Calculations on tetragonal Br5InSn2 (I4/mcm) with r2SCAN+rVV10 yield a theoretical density of 5.12 g/cm³, an energy relative to competing phases of 0 meV atom⁻¹ and an atomisation energy per atom of 2.94 eV per atom.
With rev-vdW-DF2, we obtain for trigonal B2Mg3O2 (P-3m1) a theoretical density of 3.14 g/cm³, an energy relative to competing phases of 21 meV atom⁻¹ and a density of states at the Fermi energy of 0.10 per eV per atom.
With r2SCAN+rVV10, we obtain for monoclinic AsRh4Sc3Te3Ti (Pm) a theoretical density of 8.14 g/cm³, an energy relative to competing phases of 205 meV atom⁻¹, an atomisation energy per atom of 5.21 eV per atom and a density of states at the Fermi energy of 0.06 per eV per atom.
With r2SCAN, we obtain for rhombohedral AlAsSeZn (R3m) a theoretical density of 4.49 g/cm³, an energy relative to competing phases of 1 meV atom⁻¹ and an atomisation energy per atom of 3.35 eV per atom.
With r2SCAN, we obtain for cubic AlAsNb6 (Pm-3) a theoretical density of 8.00 g/cm³, an energy relative to competing phases of 49 meV atom⁻¹, an atomisation energy per atom of 5.95 eV per atom and a density of states at the Fermi energy of 1.41 per eV per atom.
With r2SCAN+U, we obtain for Co3Mn5O9 (P21) a theoretical density of 4.90 g/cm³ and an energy relative to competing phases of 117 meV atom⁻¹.
Calculations on rhombohedral As2S2Sn (R-3m) with rev-vdW-DF2 yield a theoretical density of 4.82 g/cm³, an energy relative to competing phases of 19 meV atom⁻¹ and a density of states at the Fermi energy of 0.21 per eV per atom.
Calculations on V5WSi2 (P-4) with r2SCAN yield a theoretical density of 7.55 g/cm³, an energy relative to competing phases of 124 meV atom⁻¹, an atomisation energy per atom of 5.44 eV per atom and a density of states at the Fermi energy of 0.70 per eV per atom.
Calculations on cubic CdHg3O4 (P-43m) with HSEsol yield a theoretical density of 9.64 g/cm³.
Calculations on Ge3Si (R-3) with r2SCANh yield a theoretical density of 5.13 g/cm³ and an energy relative to competing phases of 201 meV atom⁻¹.
With r2SCAN+D4, we obtain for rhombohedral Bi2Cd5 (R-3m) a theoretical density of 9.27 g/cm³, an energy relative to competing phases of 90 meV atom⁻¹ and a density of states at the Fermi energy of 0.43 per eV per atom.
Calculations on YInN2 (P3m1) with r2SCAN yield a theoretical density of 6.27 g/cm³, an energy relative to competing phases of 103 meV atom⁻¹ and an atomisation energy per atom of 4.95 eV per atom.
Calculations on SrGaO3 (Pm-3m) with r2SCAN yield a theoretical density of 5.73 g/cm³, an energy relative to competing phases of 163 meV atom⁻¹, an atomisation energy per atom of 4.82 eV per atom and a density of states at the Fermi energy of 0.62 per eV per atom.
Calculations on orthorhombic GeO4Ra2 (Pnma) with r2SCAN yield a theoretical density of 7.71 g/cm³, an energy relative to competing phases of -74 meV atom⁻¹ and an atomisation energy per atom of 5.22 eV per atom.
Calculations on monoclinic Ba2Sb4Si (C2/m) with r2SCAN yield a theoretical density of 5.33 g/cm³, an energy relative to competing phases of 77 meV atom⁻¹ and an atomisation energy per atom of 3.39 eV per atom.
Calculations on trigonal Bi2CCa6 (P-3m1) with r2SCAN yield a theoretical density of 4.26 g/cm³, an energy relative to competing phases of 93 meV atom⁻¹ and an atomisation energy per atom of 3.32 eV per atom.
With r2SCAN, we obtain for tetragonal Be2NiO3 (P-4m2) a theoretical density of 4.45 g/cm³, an energy relative to competing phases of 57 meV atom⁻¹ and an atomisation energy per atom of 5.78 eV per atom.
Calculations on cubic IrRuSc2 (Fm-3m) with r2SCAN yield a theoretical density of 9.69 g/cm³, an energy relative to competing phases of -11 meV atom⁻¹ and a density of states at the Fermi energy of 0.46 per eV per atom.
Measurements on CuAlS2 (I-42d) find a density of 3.45 g/cm³. With r2SCAN+rVV10, we obtain for chalcopyrite CuAlS2 (I-42d) a theoretical density of 3.54 g/cm³ and an atomisation energy per atom of 4.47 eV per atom.
Calculations on hexagonal AuLa2Si3 (P-6m2) with r2SCAN yield a theoretical density of 6.83 g/cm³, an energy relative to competing phases of 72 meV atom⁻¹, an atomisation energy per atom of 5.05 eV per atom and a density of states at the Fermi energy of 0.51 per eV per atom.
With r2SCAN, we obtain for InTi5N4 (P63/mmc) a theoretical density of 6.00 g/cm³, an energy relative to competing phases of 14 meV atom⁻¹, an atomisation energy per atom of 6.14 eV per atom and a density of states at the Fermi energy of 0.49 per eV per atom.
Calculations on tetragonal CoFeNi2 (P4/mmm) with r2SCAN yield a theoretical density of 8.89 g/cm³, an energy relative to competing phases of 27 meV atom⁻¹, an atomisation energy per atom of 4.76 eV per atom and a density of states at the Fermi energy of 0.50 per eV per atom.
Calculations on trigonal BiSn3Te2 (P-3m1) with r2SCAN+rVV10 yield a theoretical density of 6.92 g/cm³, an energy relative to competing phases of 106 meV atom⁻¹, an atomisation energy per atom of 3.08 eV per atom and a density of states at the Fermi energy of 0.27 per eV per atom.
With r2SCAN, we obtain for orthorhombic Li2NbO4Ta (Pmma) a theoretical density of 7.69 g/cm³, an energy relative to competing phases of -3 meV atom⁻¹ and an atomisation energy per atom of 6.19 eV per atom.
With r2SCAN, we obtain for orthorhombic Ca4GaSn3 (Pmm2) a theoretical density of 4.14 g/cm³, an energy relative to competing phases of 7 meV atom⁻¹, an atomisation energy per atom of 3.34 eV per atom and a density of states at the Fermi energy of 0.24 per eV per atom.
With r2SCAN, we obtain for orthorhombic TiW (Cmmm) a theoretical density of 11.98 g/cm³, an energy relative to competing phases of 62 meV atom⁻¹, an atomisation energy per atom of 6.32 eV per atom and a density of states at the Fermi energy of 0.99 per eV per atom.
With r2SCAN+U, we obtain for rhombohedral Mg3O4V (R-3m) a theoretical density of 4.12 g/cm³ and an energy relative to competing phases of 0 meV atom⁻¹.
With r2SCAN+D4, we obtain for trigonal Al2F24Ge4Hg9 (P-3) a theoretical density of 7.60 g/cm³, an energy relative to competing phases of 31 meV atom⁻¹ and a density of states at the Fermi energy of 0.06 per eV per atom.
Calculations on Cs4Hg3ZnGa4Te12 (C2/c) with r2SCAN yield a theoretical density of 5.44 g/cm³, an energy relative to competing phases of 4 meV atom⁻¹ and an atomisation energy per atom of 2.54 eV per atom.
With r2SCAN+rVV10, we obtain for monoclinic InPSi2 (P2_1/m) a theoretical density of 3.72 g/cm³, an energy relative to competing phases of 50 meV atom⁻¹ and an atomisation energy per atom of 4.08 eV per atom.
With r2SCAN+U, we obtain for Sr3WO6 (C2/c) a theoretical density of 6.24 g/cm³ and an energy relative to competing phases of 11 meV atom⁻¹.
With r2SCAN+U, we obtain for triclinic O4VW (P-1) a theoretical density of 7.61 g/cm³ and an energy relative to competing phases of 35 meV atom⁻¹.